DFT results

[GGA-PBEsol] PbSb2Te4, substitutional Al on the Pb site in a sheet, 1-in-4 replacement: a-axis lattice constant = 4.298 Å, thickness d from the bottommost to the topmost atom = 11.04 Å, average bond length at the dopant site (6 nearest neighbors) = 2.928 Å, change in the in-plane area per atom = -0.351 %
[r²SCAN] CsTaTe3 (space group P63/mmc): a-axis lattice constant = 8.242 Å, c = 6.365 Å
[GGA-PBEsol] Si4Ge3Sn (space group P3m1): a-axis lattice constant = 3.985 Å, c = 13.15 Å
[PBE+D3(BJ)] CuGaI4 (space group C2/m, monoclinic): a-axis lattice constant = 13.51 Å, cell parameter along the b axis = 3.979 Å, c = 6.914 Å, calculated density = 5.808 g/cm3, mean distance to the closest neighbouring atom = 2.804 Å, conventional unit cell angle β = 99.60 degrees
[GGA-PBE] Na4SbVAs4 (space group I222, orthorhombic): a-axis lattice constant = 6.584 Å, cell parameter along the b axis = 6.996 Å, c = 12.02 Å, calculated density = 3.385 g/cm3, mean distance to the closest neighbouring atom = 2.659 Å, minimum nearest-neighbour distance = 2.373 Å
[rev-vdW-DF2] WMoSe2Te2 (space group P-6m2), Fe substituting for Mo, 1 in 4: a-axis lattice constant = 3.428 Å, c = 13.44 Å, average bond length at the dopant site (6 nearest neighbors) = 2.504 Å, volumetric strain based on volume per atom = -0.237 %
[r²SCAN] RuNiSi2 (space group Pmn21, orthorhombic): a-axis lattice constant = 3.034 Å, cell parameter along the b axis = 5.422 Å, c = 6.201 Å
[GGA-PBEsol] Mg2TiGeO6 (space group R3, rhombohedral), substitutional Sb on the Mg site (site 1 of 2), 1-in-8 replacement: a-axis lattice constant = 5.088 Å, c = 13.87 Å, average bond length at the dopant site (6 nearest neighbors) = 2.247 Å, volumetric strain based on volume per atom = 3.505 %